First-principles data

Calculations on cobalt oxyhydroxide (CoO2H) in Pnnm with HSE06 yield a computed least direct gap of 3.89 eV.
Calculations on Ni9Ga in P-1 with PBE yield a volume of 11 Å³/atom.
With r2SCAN, we obtain for K2S9Si4 in P1 a volume of 24 Å³/atom.
Calculations on Ba2LuTaO6 in Fm-3m with r2SCAN yield an energy to give off O2 of 11.17 eV per molecule and a mass that the first step gives off as O2 of 8.3 %.
With r2SCAN+U, we obtain for CoF6Tl in P-1 a volume of 14 Å³/atom.
Calculations on K2BaPo2 in P-3m1 (temperature: 300) with Boltzmann equation in PET-MAD, on a structure that the potential relaxed and DFT didn't yield a mean lattice thermal conductivity at 300 K by the Boltzmann equation in a learned potential of 1.13 W/(m K), a lattice thermal conductivity in its best direction at 300 K by the Boltzmann equation in a learned potential of 1.15 W/(m K), a lattice thermal conductivity in its worst direction at 300 K by the Boltzmann equation in a learned potential of 1.09 W/(m K), a ratio of the best direction's lattice thermal conductivity to the worst's at 300 K by the Boltzmann equation in a learned potential of 1.05, a mean lattice thermal conductivity with one isotope of each element at 300 K by the Boltzmann equation in a learned potential of 1.14 W/(m K) and a mean width of the phonons, as a share of their frequency, at 300 K by the Boltzmann equation in a learned potential of 2.8 %.
Calculations on Sr2CoRuO6 in I4/m with r2SCAN yield a magnetic moment of 0.0 μB/atom.
With r2SCAN, we obtain for KLa2O6Os in P21/c a largest atomic moment of 1.38 μB, a magnetisation of 0.00 T and a lead of parallel spins over the best other order of -7 meV per magnetic atom.
Calculations on MgSiTe3 in C2/m with r2SCAN+rVV10 yield a density of 4.51 g/cm³, an energy above competing phases of 60 meV/atom and a cohesive energy of 3.23 eV/atom.
With PBE, we obtain for NaCl-type holmium arsenide (remark: 4f moments left out) a magnetic moment of 0.0 μB/atom.
With PBE, we obtain for CaF6Sn in R-3 a computed least direct gap of 5.45 eV.
Calculations on HgSnTe4Tl2 in I-42m with PBE yield a formation energy of -0.2 eV/atom.